Relaxed structures from a DFT study of the reaction B-O + HBr → B-Br + H-O of one molecule with one B-O bond in borophosphosilicate glass with three B and two P to 14 Si (modelled as Si28B6P4O75)

They can include metastable forms, forms that only their symmetry keeps from distorting, and reference structures, such as a clean host or a free molecule. Many lattices were held, and may come from another functional. Learned potentials proposed many of the starting structures, and made any amorphous part.

A cell of the film with the gas or its products, at a minimum along the reaction's path (6 B, 1 Br, 1 H, 75 O, 4 P and 28 Si atoms), relaxed in r2SCAN+rVV10:
115
Lattice="11.586 -0.1033 0.2494 -0.1051 11.793 0.2544 0.2481 0.2535 11.7058" pbc="T T T"
O 8.415 1.225 0.418
Si 7.31 2.422 0.408
O -0.01 9.712 0.443
Si 1.852 7.02 0.72
O 2.156 8.64 0.819
O 0.271 6.771 0.88
O 1.903 11.111 0.919
O 5.929 1.8 1.004
O 9.569 8.043 1.062
Si 5.436 10.382 1.19
O 7.031 10.706 1.241
O 7.792 3.657 1.308
B 5.952 7.724 1.33
O 5.202 8.843 1.607
O 0.089 0.94 1.676
O 9.576 5.487 1.799
Si 10.395 6.847 1.785
O 2.709 6.285 1.884
Si 1.421 0.086 1.986
Si 8.962 4.099 2.33
O 4.776 11.392 2.273
O 2.554 1.093 2.448
Si 5.531 1.055 2.381
O 10.045 2.898 2.359
O 6.156 6.845 2.353
O 9.344 0.318 2.926
Si 10.52 1.449 2.872
O 6.83 0.925 3.303
O 4.537 1.949 3.293
O 10.668 7.367 3.33
B 3.196 1.753 3.425
O 1.009 10.784 3.389
Si 2.731 6.271 3.506
O 8.297 4.321 3.782
Si 5.707 7.099 3.907
O 1.415 7.166 3.945
Si 8.115 0.273 3.979
O 2.552 4.815 4.144
O 4.098 6.917 4.054
O 11.001 1.626 4.433
O 11.285 5.157 4.423
P 11.493 6.598 4.419
O 6.056 8.583 4.4
O 2.556 2.253 4.514
B 1.438 10.55 4.66
O 7.716 10.561 4.724
O 6.55 6.068 4.801
Si 7.569 4.858 5.108
O 2.694 10.924 5.051
O 8.53 1.206 5.242
Si 2.84 3.671 5.239
Si 6.5 9.746 5.407
O 0.552 9.948 5.505
O 5.263 10.776 5.634
Si 10.004 1.661 5.713
O 4.37 3.873 5.718
O 11.113 7.355 5.714
O 6.735 3.647 5.77
B 5.504 3.235 6.157
O 8.693 5.326 6.199
Si 0.298 8.599 6.335
Si 3.773 10.788 6.261
O 9.994 3.068 6.465
O 1.836 3.675 6.513
O 10.501 0.538 6.794
O 1.704 7.998 6.815
O 6.99 9.094 6.804
O 3.695 0.234 7.015
O 5.439 2.163 6.994
O 3.597 9.415 7.073
Si 9.449 4.356 7.26
B 2.781 8.444 7.537
O 0.891 1.421 7.731
O 10.875 8.77 7.782
Si 4.358 1.401 7.911
Si 1.702 2.831 7.884
O 10.769 5.05 7.956
P 11.028 0.774 8.254
O 3.164 2.391 8.418
O 8.389 3.971 8.403
Si 7.265 9.395 8.363
O 8.727 10.077 8.551
O 3.083 7.845 8.707
O 0.871 3.728 8.943
O 5.829 4.499 8.902
O 1.051 6.162 8.901
Si 10.261 9.726 8.898
O 6.084 10.367 8.888
O 3.571 5.298 8.976
O 11.148 11.099 8.989
O 10.208 1.597 9.13
O 5.103 0.868 9.23
O 7.27 8.039 9.226
P 11.567 4.92 9.31
B 4.898 5.415 9.307
Si 2.56 6.505 9.424
Si 7.34 4.325 9.553
O 5.257 6.52 10.046
Si 5.887 11.456 10.067
O 7.706 5.72 10.309
O 10.418 8.945 10.301
H 3.386 2.84 10.435
Si 6.768 7.033 10.377
O 2.049 10.21 10.353
O 10.768 4.97 10.519
O 7.382 11.894 10.518
O 7.248 3.134 10.613
O 2.558 6.717 11.008
O 5.144 10.865 11.385
Br 3.212 3.459 11.714
O 6.743 7.779 11.8
Si 10.356 9.489 11.815
P 1.75 10.12 11.772
O 9.547 10.868 11.791
Si 8.229 11.768 11.896

A cell of the film with the gas or its products, at a minimum along the reaction's path (6 B, 1 Br, 1 H, 75 O, 4 P and 28 Si atoms), relaxed in r2SCAN+rVV10:
115
Lattice="11.586 -0.1033 0.2494 -0.1051 11.793 0.2544 0.2481 0.2535 11.7058" pbc="T T T"
O 8.419 1.208 0.411
Si 7.307 2.399 0.404
O -0.014 9.694 0.419
Si 1.848 7.018 0.704
O 2.159 8.638 0.781
O 0.269 6.768 0.867
O 1.89 11.113 0.875
O 5.935 1.748 1.004
O 9.563 8.025 1.037
Si 5.449 10.353 1.2
O 7.043 10.681 1.238
O 7.778 3.635 1.309
B 5.96 7.695 1.334
O 5.209 8.814 1.609
O 0.101 0.963 1.666
O 9.574 5.471 1.78
Si 10.389 6.833 1.768
Si 1.441 0.111 1.944
O 2.705 6.29 1.873
O 2.605 1.128 2.322
Si 8.949 4.092 2.326
O 4.797 11.354 2.297
Si 5.553 1.018 2.399
O 10.03 2.891 2.368
O 6.172 6.826 2.363
O 9.37 0.299 2.934
Si 10.529 1.448 2.876
O 6.86 0.908 3.306
O 4.557 1.909 3.307
O 10.658 7.361 3.311
B 3.203 1.768 3.35
O 1.056 10.83 3.366
Si 2.729 6.283 3.499
O 8.284 4.339 3.773
Si 5.707 7.097 3.91
O 1.41 7.181 3.924
Si 8.142 0.253 3.989
O 4.094 6.942 4.037
O 2.559 4.841 4.162
O 11.013 1.629 4.434
O 2.513 2.275 4.402
O 11.287 5.167 4.427
P 11.491 6.609 4.407
O 6.069 8.58 4.399
B 1.467 10.581 4.64
O 7.736 10.545 4.738
O 6.524 6.058 4.819
O 2.717 10.954 5.048
Si 7.553 4.852 5.107
O 8.552 1.189 5.25
Si 2.824 3.646 5.207
Si 6.51 9.738 5.413
O 0.57 9.965 5.463
O 5.28 10.776 5.637
Si 10.021 1.661 5.719
O 6.727 3.627 5.748
O 4.357 3.788 5.694
O 11.112 7.381 5.695
B 5.507 3.198 6.155
O 8.673 5.318 6.202
Si 0.301 8.63 6.309
Si 3.789 10.807 6.263
O 9.992 3.072 6.462
O 1.821 3.624 6.482
O 10.534 0.548 6.802
O 1.699 8.027 6.809
O 6.984 9.081 6.813
O 3.715 0.255 7.013
O 5.479 2.161 7.037
O 3.595 9.437 7.076
Si 9.435 4.35 7.263
B 2.77 8.474 7.541
O 10.869 8.82 7.743
O 0.906 1.417 7.781
Si 4.365 1.416 7.933
Si 1.718 2.833 7.889
O 10.751 5.056 7.954
P 11.034 0.788 8.272
O 3.181 2.414 8.41
O 8.376 3.955 8.403
Si 7.26 9.389 8.37
O 8.716 10.088 8.549
O 3.059 7.881 8.719
O 0.881 3.752 8.925
O 5.814 4.493 8.894
O 3.564 5.329 8.925
O 1.038 6.185 8.883
Si 10.252 9.739 8.887
O 6.071 10.352 8.897
O 11.129 11.114 9.019
O 10.2 1.621 9.125
O 7.285 8.037 9.239
O 5.085 0.856 9.26
P 11.565 4.932 9.299
B 4.887 5.42 9.284
Si 2.55 6.519 9.403
Si 7.321 4.307 9.549
O 5.252 6.527 10.02
Si 5.877 11.441 10.077
O 7.693 5.7 10.306
O 10.414 8.929 10.274
O 2.033 10.205 10.318
Si 6.765 7.019 10.371
O 10.776 4.979 10.516
O 7.372 11.881 10.519
O 7.223 3.117 10.614
O 2.553 6.683 10.999
H 4.039 2.501 11.357
O 5.141 10.851 11.401
P 1.74 10.114 11.737
Br 3.587 3.764 11.841
O 6.741 7.748 11.803
Si 10.352 9.469 11.79
O 9.547 10.851 11.769
Si 8.23 11.751 11.89

A cell of the film after the reaction (6 B, 1 Br, 1 H, 75 O, 4 P and 28 Si atoms), relaxed in r2SCAN+rVV10:
115
Lattice="11.586 -0.1033 0.2494 -0.1051 11.793 0.2544 0.2481 0.2535 11.7058" pbc="T T T"
O -0.064 9.625 0.332
Si 7.436 2.281 0.429
O 8.52 1.056 0.455
Si 1.878 7.033 0.731
O 1.787 11.134 0.708
O 2.123 8.665 0.811
O 0.316 6.698 0.895
O 6.06 1.598 0.971
O 9.58 7.881 0.984
Si 5.39 10.31 1.233
O 6.994 10.599 1.274
O 7.845 3.498 1.387
B 5.952 7.689 1.385
O 5.131 8.77 1.63
O 0.064 0.911 1.725
Si 1.466 0.125 1.825
O 9.641 5.366 1.802
Si 10.424 6.743 1.77
O 2.756 6.348 1.899
O 2.626 1.201 2.053
O 4.763 11.32 2.336
Si 5.566 0.979 2.373
Si 8.973 4.032 2.401
O 6.18 6.846 2.433
O 10.059 2.847 2.544
O 9.336 0.263 3.025
Si 10.528 1.375 2.983
B 3.191 1.822 3.116
O 4.542 1.959 3.15
O 10.664 7.316 3.303
O 1.247 10.828 3.259
O 6.797 0.856 3.388
Si 2.742 6.311 3.521
O 8.248 4.38 3.794
O 1.413 7.193 3.95
Si 5.697 7.142 3.965
Si 8.102 0.252 4.073
O 4.087 6.97 4.103
O 2.451 2.297 4.152
O 2.561 4.864 4.168
P 11.495 6.627 4.441
O 6.033 8.64 4.433
O 11.021 1.507 4.548
O 11.298 5.187 4.537
B 1.553 10.619 4.566
O 6.517 6.12 4.889
O 7.736 10.558 4.885
Si 2.787 3.57 5.091
Si 7.53 4.891 5.131
O 2.758 11.028 5.056
O 8.509 1.245 5.295
O 0.614 10.005 5.342
Si 6.481 9.75 5.499
O 4.301 3.641 5.641
O 11.107 7.459 5.688
O 5.278 10.814 5.743
Si 9.988 1.649 5.794
O 6.681 3.675 5.759
B 5.487 3.191 6.166
O 8.679 5.337 6.199
O 1.758 3.445 6.348
Si 0.262 8.751 6.272
Si 3.77 10.882 6.314
O 10.012 3.083 6.495
O 10.41 0.544 6.929
O 1.589 8.151 6.945
O 6.9 9.034 6.883
O 3.679 0.366 7.021
O 5.506 2.23 7.134
O 3.514 9.537 7.152
Si 9.443 4.384 7.261
B 2.755 8.503 7.561
O 10.756 9.038 7.605
O 0.876 1.319 7.819
Si 1.651 2.744 7.793
O 10.768 5.112 7.925
Si 4.363 1.477 7.981
P 10.965 0.794 8.373
O 3.148 2.516 8.388
O 8.399 4.024 8.414
Si 7.147 9.348 8.445
O 3.219 7.719 8.575
O 8.596 10.058 8.639
O 0.899 3.756 8.808
O 1.098 6.166 8.85
Si 10.151 9.749 8.89
O 5.974 10.344 8.948
H 3.238 4.272 8.996
O 5.856 4.406 9.127
O 3.569 5.194 9.095
O 10.236 1.729 9.214
P 11.589 4.937 9.249
O 10.983 11.137 9.172
O 5.022 0.861 9.303
O 7.152 7.992 9.297
Si 2.576 6.528 9.419
Si 7.404 4.287 9.641
B 4.923 5.099 9.916
Si 5.803 11.439 10.129
O 10.396 8.816 10.19
O 2.004 10.04 10.246
O 5.219 6.432 10.257
O 7.729 5.699 10.4
O 10.841 4.961 10.489
Si 6.731 6.973 10.473
O 7.508 3.044 10.639
O 7.306 11.857 10.573
O 2.556 6.784 10.982
O 5.069 10.834 11.445
Br 4.309 3.998 11.58
Si 10.315 9.329 11.721
P 1.69 10.063 11.667
O 9.442 10.663 11.715
O 6.79 7.765 11.879
Si 8.193 11.64 11.917

A cell of the film with the gas or its products, at a minimum along the reaction's path (6 B, 1 Br, 1 H, 75 O, 4 P and 28 Si atoms), relaxed in r2SCAN+rVV10:
115
Lattice="11.586 -0.1033 0.2494 -0.1051 11.793 0.2544 0.2481 0.2535 11.7058" pbc="T T T"
O 8.416 1.195 0.426
Si 7.323 2.401 0.418
O 0.017 9.69 0.428
Si 1.885 7.009 0.709
O 2.195 8.628 0.755
O 0.306 6.762 0.888
O 1.925 11.098 0.89
O 5.931 1.799 1.026
O 9.598 8.021 1.058
Si 5.457 10.347 1.189
O 7.053 10.666 1.237
O 7.822 3.632 1.314
B 5.978 7.693 1.329
O 5.219 8.807 1.605
O 0.134 0.94 1.675
O 9.616 5.463 1.793
Si 10.427 6.829 1.788
O 2.749 6.305 1.883
Si 1.464 0.072 1.966
Si 8.992 4.082 2.334
O 4.807 11.359 2.276
Si 5.561 1.018 2.397
O 2.61 1.073 2.412
O 10.074 2.879 2.369
O 6.19 6.819 2.355
O 9.395 0.291 2.932
Si 10.561 1.432 2.881
O 6.88 0.886 3.285
O 4.575 1.893 3.333
O 10.693 7.349 3.334
B 3.223 1.736 3.41
O 1.058 10.771 3.368
Si 2.767 6.276 3.506
O 8.331 4.322 3.784
Si 5.742 7.089 3.907
O 1.446 7.166 3.944
Si 8.162 0.248 3.981
O 2.592 4.824 4.148
O 4.131 6.927 4.056
O 11.039 1.609 4.443
O 11.325 5.148 4.433
P 11.528 6.59 4.424
O 6.109 8.573 4.387
O 2.55 2.259 4.465
B 1.479 10.536 4.643
O 7.767 10.542 4.744
O 6.574 6.057 4.809
O 2.736 10.9 5.04
Si 7.592 4.845 5.111
O 8.565 1.198 5.234
Si 2.855 3.656 5.225
Si 6.542 9.727 5.409
O 0.58 9.943 5.48
O 5.304 10.756 5.626
Si 10.036 1.65 5.718
O 4.385 3.817 5.715
O 11.149 7.35 5.72
O 6.754 3.628 5.751
B 5.532 3.202 6.156
O 8.707 5.308 6.213
Si 0.328 8.607 6.33
Si 3.813 10.781 6.254
O 10.021 3.059 6.465
O 1.839 3.659 6.492
O 10.521 0.533 6.81
O 1.733 8.019 6.828
O 7.014 9.065 6.807
O 3.734 0.238 6.989
O 5.498 2.146 7.012
O 3.637 9.419 7.087
Si 9.465 4.334 7.271
B 2.81 8.46 7.554
O 0.911 1.418 7.745
O 10.899 8.793 7.768
Si 4.389 1.395 7.911
Si 1.74 2.823 7.874
O 10.782 5.032 7.97
P 11.048 0.779 8.268
O 3.201 2.393 8.375
O 8.409 3.939 8.414
Si 7.286 9.364 8.367
O 8.741 10.063 8.555
O 3.102 7.863 8.731
O 0.925 3.732 8.945
O 5.85 4.484 8.893
O 3.593 5.301 8.95
O 1.079 6.167 8.87
Si 10.277 9.727 8.898
O 6.099 10.322 8.899
O 11.151 11.107 9.017
O 10.231 1.615 9.137
O 5.122 0.83 9.223
O 7.305 8.005 9.226
P 11.607 4.917 9.305
B 4.918 5.397 9.299
Si 2.586 6.503 9.41
Si 7.352 4.297 9.556
O 5.278 6.498 10.048
Si 5.9 11.424 10.066
O 7.726 5.688 10.316
O 10.435 8.928 10.292
O 2.047 10.22 10.313
Si 6.793 7.004 10.377
O 10.841 4.966 10.537
O 7.396 11.864 10.518
O 7.248 3.112 10.625
O 2.565 6.646 11.006
H 2.267 3.792 11.378
O 5.159 10.837 11.388
Br 3.589 3.381 11.727
P 1.769 10.114 11.734
O 6.769 7.752 11.8
Si 10.379 9.467 11.809
O 9.569 10.847 11.791
Si 8.243 11.738 11.894

A cell of the film with the gas or its products, at a minimum along the reaction's path (6 B, 1 Br, 1 H, 75 O, 4 P and 28 Si atoms), relaxed in r2SCAN+rVV10:
115
Lattice="11.586 -0.1033 0.2494 -0.1051 11.793 0.2544 0.2481 0.2535 11.7058" pbc="T T T"
O 8.469 1.139 0.447
Si 7.38 2.352 0.434
Br 1.373 3.578 0.406
O 0.028 9.675 0.381
Si 1.948 7.05 0.718
O 2.212 8.681 0.815
O 1.907 11.148 0.76
O 0.369 6.775 0.869
O 5.987 1.742 1.023
O 9.636 7.953 1.006
Si 5.469 10.311 1.196
O 7.065 10.629 1.249
O 7.864 3.591 1.331
B 6.008 7.659 1.359
O 5.234 8.77 1.602
O 0.111 0.874 1.702
O 9.709 5.397 1.757
Si 10.481 6.788 1.759
Si 1.509 0.1 1.873
O 2.828 6.368 1.892
O 2.654 1.157 2.215
O 4.819 11.322 2.284
Si 5.588 0.977 2.393
Si 9.024 4.063 2.353
O 6.21 6.803 2.401
O 10.068 2.838 2.454
Si 10.576 1.387 2.927
O 9.399 0.259 2.976
O 6.877 0.833 3.327
B 3.232 1.764 3.275
O 4.588 1.877 3.288
O 10.71 7.315 3.305
O 1.23 10.779 3.282
Si 2.799 6.31 3.511
O 8.34 4.394 3.773
Si 5.758 7.104 3.946
O 1.46 7.177 3.939
Si 8.176 0.238 4.031
O 2.634 4.851 4.136
O 4.146 6.971 4.101
O 2.521 2.281 4.307
P 11.542 6.607 4.431
O 6.155 8.59 4.398
O 11.07 1.553 4.487
O 11.343 5.167 4.511
B 1.603 10.568 4.572
O 7.829 10.538 4.833
O 6.567 6.068 4.866
O 2.838 10.964 4.999
Si 2.877 3.622 5.143
Si 7.603 4.861 5.12
O 8.578 1.232 5.254
O 0.694 9.973 5.399
Si 6.589 9.714 5.455
O 4.412 3.725 5.634
Si 10.056 1.652 5.749
O 6.783 3.619 5.736
O 11.149 7.43 5.683
O 5.37 10.761 5.675
B 5.564 3.161 6.12
O 8.723 5.313 6.223
Si 3.861 10.786 6.25
Si 0.352 8.681 6.281
O 1.882 3.582 6.423
O 10.079 3.08 6.47
O 7.029 9.014 6.844
O 10.496 0.544 6.871
O 1.696 8.028 6.858
O 3.767 0.219 7.011
O 5.542 2.129 7.007
O 3.633 9.399 7.02
Si 9.496 4.347 7.271
B 2.838 8.42 7.502
O 0.949 1.38 7.738
O 10.901 8.941 7.676
Si 1.788 2.783 7.823
Si 4.433 1.385 7.913
O 10.787 5.093 7.991
P 11.069 0.81 8.31
O 3.243 2.387 8.363
O 8.452 3.928 8.414
Si 7.295 9.343 8.4
O 3.232 7.749 8.605
O 8.733 10.072 8.582
O 0.947 3.725 8.832
O 5.895 4.433 8.947
O 1.141 6.157 8.902
Si 10.282 9.761 8.889
O 6.099 10.298 8.917
O 3.634 5.22 9.07
O 11.124 11.149 9.1
O 5.154 0.827 9.234
O 10.306 1.704 9.169
P 11.675 4.905 9.265
O 7.336 7.992 9.273
B 4.967 5.342 9.366
Si 2.664 6.487 9.423
Si 7.412 4.265 9.577
O 5.337 6.449 10.099
Si 5.913 11.408 10.081
O 10.47 8.891 10.238
O 7.793 5.662 10.329
O 2.073 10.101 10.271
Si 6.847 6.971 10.414
O 10.943 4.887 10.539
O 7.408 11.845 10.535
O 7.341 3.074 10.638
O 2.662 6.807 10.985
H 0.436 4.354 11.378
O 5.169 10.816 11.398
P 1.782 10.097 11.696
O 6.828 7.7 11.845
Si 10.402 9.413 11.764
O 9.561 10.772 11.764
Si 8.261 11.692 11.906

A cell of the film with the gas or its products, at a minimum along the reaction's path (6 B, 1 Br, 1 H, 75 O, 4 P and 28 Si atoms), relaxed in r2SCAN+rVV10:
115
Lattice="11.586 -0.1033 0.2494 -0.1051 11.793 0.2544 0.2481 0.2535 11.7058" pbc="T T T"
O 8.456 1.169 0.422
Si 7.332 2.35 0.417
O 0.006 9.661 0.417
Si 1.845 6.978 0.724
O 2.171 8.599 0.81
O 0.27 6.74 0.93
O 1.894 11.089 0.856
O 5.983 1.685 1.041
O 9.587 8.006 1.083
Si 5.467 10.311 1.215
O 7.796 3.6 1.303
O 7.055 10.667 1.265
B 6.084 7.692 1.386
O 5.26 8.769 1.629
O 0.097 0.928 1.716
O 9.576 5.439 1.797
Si 10.387 6.802 1.817
Si 1.467 0.104 1.925
O 2.709 6.243 1.876
O 2.619 1.164 2.241
Si 8.951 4.057 2.332
O 4.79 11.303 2.305
Si 5.563 0.958 2.416
O 10.034 2.858 2.389
O 6.224 6.796 2.407
Si 10.52 1.418 2.918
O 9.362 0.267 2.964
B 3.207 1.745 3.312
O 4.561 1.87 3.303
O 6.838 0.82 3.366
O 10.634 7.297 3.375
O 1.143 10.826 3.362
Si 2.724 6.228 3.497
O 8.267 4.299 3.77
Si 5.695 7.041 3.934
O 1.398 7.107 3.939
Si 8.137 0.171 4.018
O 4.08 6.902 4.033
O 2.572 4.779 4.15
O 2.502 2.215 4.375
O 10.964 1.617 4.488
O 11.279 5.097 4.479
P 11.483 6.539 4.453
O 6.052 8.508 4.466
B 1.527 10.506 4.624
O 7.756 10.445 4.73
O 6.467 5.972 4.843
Si 7.529 4.793 5.104
O 2.785 10.814 5.059
Si 2.825 3.579 5.192
O 8.525 1.069 5.31
O 0.599 9.883 5.408
Si 6.549 9.659 5.458
O 6.731 3.545 5.74
O 4.357 3.699 5.682
O 5.335 10.709 5.722
Si 9.972 1.605 5.773
O 11.134 7.311 5.752
B 5.51 3.114 6.141
O 8.643 5.286 6.19
Si 0.343 8.583 6.312
Si 3.827 10.723 6.299
O 9.854 3.001 6.533
O 1.827 3.572 6.47
O 10.547 0.511 6.848
O 1.749 7.98 6.8
O 7.06 9.008 6.848
O 3.69 0.193 7.009
O 5.485 2.081 7.028
O 3.649 9.371 7.161
Si 9.334 4.318 7.297
B 2.816 8.384 7.547
O 0.928 1.383 7.799
O 10.964 8.821 7.774
Si 4.369 1.339 7.925
Si 1.729 2.8 7.887
O 10.679 4.981 7.973
P 11.056 0.767 8.311
O 3.205 2.378 8.395
O 8.223 4.048 8.423
Si 7.366 9.346 8.395
O 8.794 10.103 8.527
O 3.1 7.717 8.697
O 0.876 3.724 8.91
O 0.954 6.161 8.869
Si 10.313 9.724 8.912
O 6.131 10.241 8.946
O 5.638 4.344 8.986
O 3.406 5.159 8.982
O 11.171 11.106 9.083
O 5.101 0.752 9.226
O 10.229 1.616 9.155
P 11.512 4.871 9.299
O 7.498 8.015 9.293
Si 2.471 6.408 9.416
Si 7.167 4.27 9.605
B 4.45 4.543 9.604
H 4.714 7.723 9.661
Si 5.904 11.372 10.088
O 5.188 7.064 10.194
O 10.431 8.893 10.292
O 2.075 10.117 10.325
O 7.406 5.662 10.393
O 10.745 4.896 10.53
Si 6.783 7.142 10.452
O 7.391 11.839 10.534
O 7.26 3.042 10.62
O 2.472 6.664 10.99
Br 4.136 3.885 11.413
O 5.165 10.783 11.41
P 1.762 10.067 11.744
Si 10.366 9.43 11.81
O 9.559 10.808 11.787
O 7.005 7.801 11.914
Si 8.248 11.716 11.908

A cell of the film after the reaction (6 B, 1 Br, 1 H, 75 O, 4 P and 28 Si atoms), relaxed in r2SCAN+rVV10:
115
Lattice="11.586 -0.1033 0.2494 -0.1051 11.793 0.2544 0.2481 0.2535 11.7058" pbc="T T T"
O 8.452 1.159 0.432
Si 7.328 2.341 0.427
O 0.004 9.66 0.407
Si 1.849 6.979 0.72
O 2.166 8.602 0.814
O 0.274 6.727 0.908
O 1.889 11.092 0.852
O 5.978 1.672 1.044
O 9.59 7.993 1.059
Si 5.464 10.3 1.217
O 7.786 3.591 1.319
O 7.053 10.653 1.265
B 6.092 7.682 1.389
O 5.261 8.755 1.622
O 0.1 0.935 1.714
O 9.576 5.431 1.791
Si 10.392 6.793 1.796
Si 1.468 0.109 1.922
O 2.711 6.248 1.876
O 2.623 1.167 2.237
Si 8.946 4.056 2.339
O 4.788 11.288 2.312
Si 5.563 0.944 2.42
O 10.027 2.856 2.399
O 6.235 6.793 2.415
Si 10.523 1.418 2.922
O 9.371 0.261 2.971
B 3.209 1.747 3.311
O 4.565 1.855 3.312
O 10.644 7.303 3.348
O 6.842 0.804 3.363
O 1.143 10.831 3.358
Si 2.729 6.242 3.498
O 8.267 4.313 3.777
Si 5.701 7.047 3.94
O 1.403 7.124 3.936
Si 8.144 0.172 4.024
O 4.085 6.919 4.032
O 2.577 4.795 4.156
O 2.501 2.23 4.366
P 11.487 6.552 4.437
O 10.973 1.618 4.49
O 11.286 5.11 4.468
O 6.07 8.515 4.463
B 1.53 10.518 4.622
O 7.772 10.452 4.759
O 6.462 5.977 4.856
Si 7.527 4.798 5.114
O 2.788 10.835 5.052
Si 2.826 3.589 5.19
O 8.526 1.093 5.302
O 0.606 9.9 5.413
Si 6.554 9.662 5.466
O 6.73 3.546 5.747
O 4.358 3.704 5.682
O 11.122 7.332 5.726
O 5.337 10.709 5.722
Si 9.976 1.614 5.772
B 5.508 3.114 6.141
O 8.641 5.287 6.202
Si 0.326 8.596 6.302
Si 3.826 10.718 6.295
O 9.872 3.01 6.533
O 1.826 3.578 6.467
O 10.534 0.513 6.847
O 1.716 7.98 6.814
O 7.052 9.006 6.859
O 3.69 0.173 7.025
O 5.476 2.072 7.018
O 3.639 9.351 7.128
Si 9.338 4.319 7.303
B 2.802 8.377 7.538
O 10.92 8.834 7.744
O 0.924 1.384 7.784
Si 4.366 1.333 7.925
Si 1.727 2.801 7.881
O 10.677 4.989 7.983
P 11.053 0.768 8.306
O 3.201 2.374 8.388
O 8.227 4.03 8.427
Si 7.356 9.35 8.404
O 8.776 10.122 8.541
O 3.101 7.711 8.685
O 0.875 3.72 8.908
O 0.957 6.157 8.883
Si 10.299 9.732 8.902
O 5.642 4.333 8.992
O 3.411 5.154 8.984
O 6.115 10.237 8.955
O 11.171 11.105 9.073
O 5.101 0.76 9.231
O 10.232 1.615 9.158
P 11.514 4.869 9.307
O 7.501 8.019 9.301
Si 2.479 6.406 9.415
Si 7.173 4.26 9.609
B 4.452 4.535 9.607
H 4.722 7.734 9.696
Si 5.896 11.373 10.095
O 5.197 7.053 10.2
O 10.434 8.894 10.275
O 2.081 10.115 10.324
O 7.417 5.657 10.386
O 10.748 4.887 10.539
Si 6.793 7.135 10.456
O 7.383 11.837 10.539
O 7.263 3.038 10.63
O 2.494 6.674 10.987
Br 4.132 3.874 11.415
O 5.156 10.784 11.416
P 1.761 10.068 11.742
Si 10.366 9.425 11.796
O 9.553 10.8 11.78
O 7.019 7.787 11.921
Si 8.244 11.709 11.91

A cell of the film with the gas or its products, at a minimum along the reaction's path (6 B, 1 Br, 1 H, 75 O, 4 P and 28 Si atoms), relaxed in r2SCAN+rVV10:
115
Lattice="11.586 -0.1033 0.2494 -0.1051 11.793 0.2544 0.2481 0.2535 11.7058" pbc="T T T"
O 8.472 1.161 0.39
Si 7.388 2.37 0.381
O -0.043 9.631 0.492
Si 1.788 6.933 0.779
O 2.132 8.547 0.816
O 5.977 1.78 0.948
O 0.203 6.73 0.923
O 1.882 11.019 0.908
O 9.518 8.005 1.118
B 5.976 7.785 1.248
Si 5.426 10.402 1.231
O 7.854 3.596 1.298
O 7.02 10.724 1.279
O 5.22 8.859 1.657
O 11.578 0.67 1.926
O 9.524 5.484 1.908
O 2.635 6.195 1.935
Si 10.356 6.833 1.87
O 6.235 6.835 2.183
Si 1.28 11.81 2.211
O 2.478 1.13 2.267
Si 5.49 1.128 2.343
O 10.17 2.872 2.251
Si 9.028 4.014 2.32
O 4.763 11.436 2.291
Si 10.477 1.406 2.848
O 9.196 0.403 2.91
O 4.424 2.086 3.086
B 3.093 1.841 3.233
O 6.7 1.062 3.393
O 10.698 7.368 3.398
O 1.059 10.745 3.393
Si 2.779 6.288 3.543
O 8.407 4.037 3.808
Si 5.812 7.031 3.75
O 4.193 6.965 3.891
Si 7.995 0.338 3.991
O 1.472 7.2 4.008
O 2.432 2.312 4.318
O 2.662 4.895 4.301
O 11.406 5.12 4.339
O 10.924 1.587 4.418
P 11.561 6.566 4.44
O 6.299 8.427 4.363
O 6.595 5.848 4.497
O 7.563 10.615 4.638
B 1.367 10.465 4.687
Si 7.609 4.72 5.023
Si 2.839 3.595 5.222
O 2.584 10.81 5.187
O 8.474 1.154 5.306
Si 6.503 9.655 5.373
O 0.401 9.842 5.427
O 5.119 10.451 5.636
Si 9.962 1.613 5.726
O 4.376 3.584 5.694
O 6.749 3.588 5.768
O 11.152 7.208 5.786
O 8.7 5.288 6.102
B 5.557 3.125 6.208
Si 0.195 8.561 6.372
Si 3.701 10.729 6.354
O 9.946 3.016 6.488
O 1.831 3.559 6.489
O 10.516 0.49 6.782
Br 5.104 6.672 6.848
O 7.126 9.178 6.785
O 3.808 0.33 6.893
O 1.591 8.096 6.997
O 5.582 2.188 7.19
Si 9.407 4.343 7.224
O 3.412 9.565 7.429
O 10.684 8.73 7.742
O 0.908 1.331 7.752
B 2.628 8.521 7.773
Si 1.709 2.754 7.885
O 10.737 5.005 7.931
Si 4.392 1.405 7.952
H 4.823 7.494 7.984
P 11.036 0.701 8.249
O 3.171 2.363 8.417
O 8.305 4.058 8.353
Si 7.267 9.373 8.372
O 8.684 10.076 8.717
O 0.835 3.656 8.907
O 0.984 6.085 8.941
O 2.964 7.8 8.876
Si 10.223 9.674 8.944
O 6.044 10.275 8.925
O 11.153 11.019 8.974
O 10.205 1.515 9.125
O 5.76 4.403 9.099
O 3.505 5.2 9.149
O 7.225 7.942 9.116
O 5.038 0.764 9.268
P 11.509 4.827 9.293
B 4.84 5.341 9.445
Si 2.473 6.405 9.517
Si 7.33 4.317 9.588
O 5.212 6.496 10.119
Si 5.851 11.382 10.095
O 10.446 8.862 10.325
O 7.667 5.713 10.367
Si 6.738 7.033 10.354
O 1.969 10.105 10.353
O 10.684 4.833 10.488
O 7.342 11.842 10.533
O 7.39 3.079 10.584
O 2.464 6.535 11.104
O 5.117 10.821 11.428
O 6.722 7.946 11.684
Si 10.331 9.412 11.839
P 1.709 10.025 11.78
O 9.513 10.78 11.769
Si 8.221 11.717 11.889
